DFT results

- Cd2MgZn3Se6 in P1: r²SCAN formation energy -0.91 eV per atom
- SrNiGe3 in I4mm: r²SCAN formation energy -0.46 eV per atom
- SnHfS$_2$Se$_2$ in C2/m: r²SCAN (remark: doubtful: it includes the strain energy of another functional's geometry) formation energy -1.03 eV per atom
- TiZrHf$_2$S$_4$Se$_4$ in C2/m: optB88-vdW formation energy -1.57 eV per atom
- SrCaS2O8 in P-3m1: MACE-MPA-0 (machine-learned potential) formation energy -2.35 eV per atom
- Ni$_2$PtMo in I4/mmm: GAM formation energy -0.04 eV per atom
- In$_4$La$_4$SeS in C2/m: r2SCAN+rVV10 formation energy -1.32 eV per atom
- ZnAuAl$_2$Ba in I4mm: rev-vdW-DF2 formation energy -0.47 eV per atom